crystal, symmetry, system, theory, remark, result
ordered V3W0.5Mo0.5, Amm2, "iron dopant on a molybdenum site, 1 in 4", PBEsol, -, DOS near E_F (about ±0.4 eV) 1.191 states/eV per atom
2H-TaSe2, -, "scandium dopant on a tantalum site, 1 in 8", rVV10, doubtful: the cell isn't fully relaxed, DOS near E_F (about ±0.4 eV) 0.571 states/eV per atom
La3AlO, Pm-3m, -, optB86b-vdW, -, DOS near E_F (about ±0.4 eV) 0.723 states/eV per atom
HfZr4CN4, I4mm, "titanium dopant on a zirconium site (site 3 of 4), 1 in 20", HSE06, -, DOS near E_F (about ±0.4 eV) 0.238 states/eV per atom
Sr2RuGa, R3m, "neutral Sr vacancy (site 1 of 2), 28-atom cell", vdW-DF-cx, -, DOS near E_F (about ±0.4 eV) 0.677 states/eV per atom
Hf3Zr3CN5, Pmm2, "neutral hafnium-site vacancy (site 2 of 3), 24-atom cell", r2SCAN, -, DOS near E_F (about ±0.4 eV) 0.244 states/eV per atom
VWN2, P3m1, "manganese dopant on a vanadium site (site 3 of 3), 1 in 12", r²SCAN+rVV10, -, DOS near E_F (about ±0.4 eV) 0.413 states/eV per atom; spin polarization near E_F 1.12 %; M_tot per cell 2.468 Bohr magnetons; largest on-site spin moment 3.380 Bohr magnetons
BaSr3Au4Sn2, C2, -, r2SCAN, -, DOS near E_F (about ±0.4 eV) 0.311 states/eV per atom; mixing energy relative to Ba2Au2Sn and Sr2Au2Sn in the Immm structure 6.733 meV/atom
Ni2B, Pnma, -, HSE03, -, DOS near E_F (about ±0.4 eV) 0.410 states/eV per atom
Ba2Pt6GaGe, R-3m, -, HSE06, -, DOS near E_F (about ±0.4 eV) 0.325 states/eV per atom
Nb2WSeS5, Cm, -, HSE06+D3(BJ), -, DOS near E_F (about ±0.4 eV) 0.251 states/eV per atom
Hf2TiRh2NiAl3, Amm2, "lead dopant on an aluminum site (10-fold site), 1 in 9", r2SCAN, -, DOS near E_F (about ±0.4 eV) 0.423 states/eV per atom
Y3IrPdAgIn3, P3, -, r2SCAN, -, DOS near E_F (about ±0.4 eV) 0.516 states/eV per atom
Sr3CaAl8, R3m, "Ba substituting for Sr (next to 12 Al, 3 Ca and 1 Sr), 1 in 12", HISS, -, DOS near E_F (about ±0.4 eV) 0.448 states/eV per atom
CuMnFe4O8, F-43m, "neutral Cu-on-Fe antisite, 28-atom cell", N12, -, DOS near E_F (about ±0.4 eV) 0.878 states/eV per atom; spin polarization near E_F -51.83 %; M_tot per cell 17.39 Bohr magnetons; largest on-site spin moment 3.933 Bohr magnetons
ZrAuGe2, P4/mmm, -, r²SCAN+SOC, -, DOS near E_F (about ±0.4 eV) 0.411 states/eV per atom